[transition-state theory on optB88-vdW//r2SCAN+rVV10 (no better than guessing on published processes)] clean Mo(110) vs. amorphous HfO2 with 6.7 OH/nm², initial uptake of MoCl5 after the inhibitor 3-hexyne (100 Pa; a layer with a one-molecule gap in each cell wherever it stays), precursor at 10 Pa (remark: r2SCAN+rVV10 missed its lab check on sticking probabilities; first steps on ideal surfaces, not a film's selectivity; one patch of a glass that a learned potential made; this approach missed its lab check on selectivity; uptake on HfO2 may be too high; uptake on Mo(110) may be too high): log10 of the uptake rate on Mo(110) over that on HfO2 (250 °C) = 0.0, log10 of the uptake rate on Mo(110) over that on HfO2 (400 °C) = 0.0, log10 of the uptake rate on Mo(110) over that on HfO2 (550 °C) = 0.0